First-principles data

RhPt₃Ge₄ (Pm) | r²SCAN | mean Bader charge (Rh) -0.37 e | mean Bader charge (Pt) -0.66 e | mean Bader charge (Ge) 0.59 e
Y₈PtTe₄Se₃ (R3̄m) | r²SCAN+rVV10 | mean Bader charge (Y) 1.71 e | mean Bader charge (Pt) -2.87 e | mean Bader charge (Te) -1.47 e | mean Bader charge (Se) -1.63 e
CaScB12 (P4/mmm) | r²SCAN | mean Bader charge (Ca) 1.56 e | mean Bader charge (Sc) 1.79 e | mean Bader charge (B) -0.28 e
Sr₃PtAu₂ (Cmmm) | r²SCAN | mean Bader charge (Sr) 1.36 e | mean Bader charge (Pt) -1.58 e | mean Bader charge (Au) -1.24 e
InGa₃Bi (C2/m) | r²SCAN | mean Bader charge (In) 0.24 e | mean Bader charge (Ga) -0.05 e | mean Bader charge (Bi) -0.09 e
Ba₃CrO₆ (Cmc2₁) | r²SCAN | mean Bader charge (Ba) 1.54 e | mean Bader charge (Cr) 2.16 e | mean Bader charge (O) -1.13 e
PtAg₃ (C2/m) | r²SCAN | mean Bader charge (Pt) -0.42 e | mean Bader charge (Ag) 0.14 e
ZnGaAl₁₄ (Amm2) | r²SCAN | mean Bader charge (Zn) -0.50 e | mean Bader charge (Ga) -0.82 e | mean Bader charge (Al) 0.09 e
SrCa₅S₆ (C2/m) | r²SCAN | mean Bader charge (Sr) 1.51 e | mean Bader charge (Ca) 1.53 e | mean Bader charge (S) -1.52 e
Fe₄(PO₄)₃(OH)₃ (C2/c) | r²SCAN+U | mean Bader charge (Fe) 2.03 e | mean Bader charge (H) 0.62 e | mean Bader charge (P) 3.91 e | mean Bader charge (O) -1.45 e
Y₂ScRh₅Si₂ (P4/mbm) | r²SCAN | mean Bader charge (Y) 1.74 e | mean Bader charge (Sc) 1.60 e | mean Bader charge (Rh) -1.25 e | mean Bader charge (Si) 0.58 e
Na₆Ni₃MnSb₂O₁₂ (P2) | r²SCAN+U | mean Bader charge (Na) 0.87 e | mean Bader charge (Ni) 1.28 e | mean Bader charge (Mn) 1.49 e | mean Bader charge (Sb) 2.96 e | mean Bader charge (O) -1.37 e